Calculated properties

Compound & Space group & System & Method & Remark & Result & observed \\
\hline
Sc$_2$Ge$_2$S$_5$ & P$\bar{3}$m1, No. 164 & free-standing 2D crystal, 2 layers thick & vdW-DF-cx & - & calculated VBM–CBM gap 1.0 eV & - \\
zinc-blende indium nitride & - & - & DFT (PBEsol) & - & isotropic shear modulus μ (Hill approximation) 52.56 GPa; Young's modulus (Voigt–Reuss–Hill average) 139.6 GPa; single-crystal elastic constant C11 172.8 GPa; single-crystal elastic constant C12 116.8 GPa; single-crystal elastic constant C44 80.01 GPa; Poisson's ratio (Voigt–Reuss–Hill average) 0.328 & - \\
GeSi3 & P-4m2 & - & GFN1-xTB (tight binding) & - & cell volume per atom 23 A^3/atom & - \\
CoWP & Pnma & (001) surface, 13.4 Å film & DFT (PBEsol) & - & WF 4.4 eV & - \\
Si$_2$CGe & R3m, No. 160 & Al-for-Si substitution (AlSi) (3-fold site), 1/14 substitution & DFT (LDA) & doubtful: it includes the strain energy of another functional's geometry & substitution energy -1.6 eV & - \\
NdMn$_6$Si$_6$ & P6/mmm & - & DFT (PBE) & doubtful & E$_f$ -0.4 eV/atom & - \\
gallium oxide & - & (100)-cut slab, thickness: approx. 12 Å & HSE06@PBE & - & ionization energy 8.4 eV & - \\
potassium chloride & Pm$\bar{3}$m, No. 221 & - & HSE06@PBE & - & calculated VBM–CBM gap 6.9 eV & KCl (Fm-3m): band gap 8.4 eV (direct) \\
ScCsCl$_3$ & P6$_3$/mmc, No. 194 & neutral Sc monovacancy (VSc), vs. pure elements, 30 atoms/cell & PW91 & doubtful: it includes the strain energy of another functional's geometry & E$_f$ -0.6 eV & - \\
Sc2O3 & P-3m1 & (0001) surface, 5.5 Å film & DFT (PBEsol) & - & calculated direct band gap 3.970 eV & bulk Sc2O3 (cubic, Ia-3): band gap 6.0 eV \\
MoVN$_2$(10$\bar{1}$0) surface & P$\bar{3}$m1, No. 164 & 7.3 Å slab & DFT (LDA) & - & WF 4.6 eV & - \\
PtMoS$_3$Se & Pm, No. 6 & free-standing 2D crystal, 2 layers thick & rVV10 & - & magnetization M 0.0 μB per atom & - \\
Sn$_2$MgO$_3$ & Cmme, No. 67 & free-standing 2D crystal, 1 ML & r²SCAN+D3(BJ) & - & cleavage energy E$_{cl}$ 0.3 J m-2 & - \\
cubic lithium sulfide & - & - & DFT (LDA) & - & calculated widest band gap in the vicinity of the Fermi level 3.128 eV; calculated E$_{LUMO}$ − E$_{HOMO}$ 3.128 eV & - \\
NiPtSi$_2$(100) surface & Pmn2$_1$, No. 31 & 10.5 Å slab & DFT (PBEsol) & - & average distance from each atom to its closest neighbor 2.309 Å; slab thickness d between the centres of the outermost atoms 8.745 Å; minimum nearest-neighbour distance 2.214 Å & - \\
NiPtFe$_6$ & P4/mmm, No. 123 & neutral Fe monovacancy (VFe) (next to 8 Fe), 32-atom host supercell & DFT (PBE) & - & average outward displacement of the defect's nearest neighbors -0.085 Å; displacement d$_{max}$ of the most displaced host atom 0.085 Å & - \\